Computed values

Crystal & Symmetry & Case & Theory & Result \\
\hline
D011 NiAl$_3$ & - & substitutional iron on the aluminum site (FeAl) (3-fold site), dopant: Fe, 2.08% & DFT-HSE06 & density of states within about 0.4 eV of the Fermi level 0.245 states/eV per atom; spin polarisation near the Fermi level 1.20 %; net spin moment of the cell 2.85 μB; largest spin moment on one atom 2.982 μB \\
Ag1 Pt2 Sc1 & #139 & neutral scandium monovacancy (VSc), 32-atom supercell & DFT-r2SCAN & density of states within about 0.4 eV of the Fermi level 0.341 states/eV per atom \\
Au2 Ba3 In7 & #166 & substitutional gallium on the gold site (GaAu), dopant: Ga, 25% & r²SCAN+D3(BJ)-ATM+SOC & density of states within about 0.4 eV of the Fermi level 0.427 states/eV per atom \\
B1 Pd2 Pt6 & #225 & substitutional aluminum on the platinum site (AlPt), 1 out of 24 & DFT-HSE06 & density of states within about 0.4 eV of the Fermi level 0.784 states/eV per atom \\
4Hb-TaSe2 & P63/mmc & Re substituting for Ta (site 2 of 2), 1 in 12 & rVV10 & density of states within about 0.4 eV of the Fermi level 0.501 states/eV per atom \\
Mo4 Y1 Zr1 & #216 & neutral yttrium antisite on the zirconium site (YZr), 24-atom supercell & DFT (LDA) & density of states within about 0.4 eV of the Fermi level 0.945 states/eV per atom \\
Ga1 Mo6 Si1 & #200 & substitutional arsenic on the silicon site (AsSi), 1 out of 4 & DFT-PBEsol & density of states within about 0.4 eV of the Fermi level 0.474 states/eV per atom \\
Ba2Ru7O18 & P-1 & Al substituting for O (site 3 of 9), 1 in 18 & DFT-HSE06 & density of states within about 0.4 eV of the Fermi level 0.254 states/eV per atom \\
Ca3 N6 W2 & #139 & - & DFT-r2SCAN & density of states within about 0.4 eV of the Fermi level 0.078 states/eV per atom \\
Ge1 La4 P1 Te2 & #10 & neutral tellurium antisite on the germanium site (TeGe), 32-atom supercell & DFT (LDA) & density of states within about 0.4 eV of the Fermi level 0.362 states/eV per atom \\
A15 Ti$_3$Au & - & - & DFT-PBEsol & density of states within about 0.4 eV of the Fermi level 1.067 states/eV per atom \\
Al2 Pt3 Zr1 & #194 & substitutional silicon on the aluminum site (SiAl), 1 out of 12 & DFT (LDA) & density of states within about 0.4 eV of the Fermi level 0.425 states/eV per atom \\
Ca2Pt4GaSi3 & C222 & Al substituting for Si (5-fold site), 1 in 9 & DFT-r2SCAN & density of states within about 0.4 eV of the Fermi level 0.466 states/eV per atom \\
Al1 Ni3 Ru2 Si4 & #65 & - & DFT-PBEsol & density of states within about 0.4 eV of the Fermi level 0.332 states/eV per atom; shear modulus (Hill average) 70.58 GPa; Young's modulus (Hill average) 191.7 GPa; highest zone-centre vibration of the computed cell 373.4 cm⁻¹; Poisson's ratio (Hill average) 0.358; longitudinal speed of sound in a polycrystal 6.575 km/s \\
In1 Ni2 Pd1 Sb1 & #156 & neutral nickel antisite on the palladium site (NiPd), 30-atom supercell & DFT-PBEsol & density of states within about 0.4 eV of the Fermi level 0.539 states/eV per atom \\
Ba6 Pt1 Sb2 & #157 & substitutional phosphorus on the antimony site (PSb), 1 out of 6 & DFT-HSE06 & density of states within about 0.4 eV of the Fermi level 0.712 states/eV per atom \\